Formula  Space group  Functional  Formation energy [eV/atom]
PbCu₂BeSe₄  I4̄2m, tetragonal  DFT-r2SCAN  -0.43